Calculated properties

At the PBEsol level, MgO (+2.4% biaxial strain in the (001) plane, other dimensions held) shows a static dielectric constant κ of 12. When unstrained MgO (periclase, Fm-3m) is measured, the static permittivity is 9.8. At the mBJ level, ScBi2FeO6 (R3) (+3% biaxial strain in the (0001) plane) (remark: doubtful) shows an electron band mass of 5.83 mₑ.